Calculated properties

| Compound | Case | Method | Remark | Result |
|---|---|---|---|---|
| single Mo atom on freestanding pristine monolayer 1T-ZrS₂ | at the first-order saddle point of the penetration path | r²SCAN+rVV10 | - | atom–sheet distance, measured from the sheet's mid-plane 0.24 angstrom; net Bader charge of Mo 0.56 e; local magnetic moment on the Mo atom from Hirshfeld partitioning 0.10 μ_B; net magnetic moment (spin) 0 μ_B; closest Mo–S distance 2.37 angstrom; closest Mo–Zr distance 2.55 angstrom |
| single Au atom on freestanding graphene with a V3 defect | at its most stable site | r²SCAN+rVV10 | - | atom–sheet distance, measured from the sheet's mid-plane 0.08 angstrom; net Bader charge of Au 0.56 e; local magnetic moment on the Au atom from Hirshfeld partitioning 0.03 μ_B; net magnetic moment (spin) 1 μ_B; closest Au–C distance 1.94 angstrom |
| single Ni atom adsorbed on a free-standing 1H-MoS₂ monolayer containing one substitutional Re at one Mo site | at the relaxed adatom position | r²SCAN+rVV10 | this method missed its lab check | atom–sheet distance, measured from the sheet's mid-plane 2.49 angstrom |
| Bi adatom on free-standing 1L 1H-WS₂ with one V_W point defect | at the first-order saddle point of the penetration path | r²SCAN+rVV10 | - | atom–sheet distance, measured from the sheet's mid-plane 1.70 angstrom; net Bader charge of Bi 1.00 e; local magnetic moment on the Bi atom from Hirshfeld partitioning 0.53 μ_B; net magnetic moment (spin) 3 μ_B; closest Bi–S distance 2.52 angstrom; sheet deformation energy 2.11 eV |
| one Sn atom on free-standing monolayer 1H-MoS2 with one Mo vacancy | at the transition state for passing through | r²SCAN+rVV10 | - | atom–sheet distance, measured from the sheet's mid-plane 1.73 angstrom; net Bader charge of Sn 1.33 e; local magnetic moment on the Sn atom from Hirshfeld partitioning 0.00 μ_B; net magnetic moment (spin) 0 μ_B; closest Sn–S distance 2.34 angstrom; sheet deformation energy 1.59 eV |
| one Zn atom on free-standing graphene with a divacancy whose 4 rim atoms are replaced by O | where it lands | r²SCAN+rVV10 | this method missed its lab check | atom–sheet distance, measured from the sheet's mid-plane 2.85 angstrom |
| single Li atom on freestanding pristine monolayer 1T-PtSe₂ | at the relaxed adatom position | r²SCAN+rVV10 | this method missed its lab check | atom–sheet distance, measured from the sheet's mid-plane 2.76 angstrom |
| Mo single atom on pristine 2D hexagonal bilayer SiO₂, free-standing | at the first-order saddle point of the penetration path | r²SCAN+rVV10 | - | atom–sheet distance, measured from the sheet's mid-plane 2.30 angstrom; net Bader charge of Mo 0.36 e; local magnetic moment on the Mo atom from Hirshfeld partitioning 4.84 μ_B; net magnetic moment (spin) 6 μ_B; closest Mo–O distance 2.74 angstrom; closest Mo–Si distance 3.15 angstrom |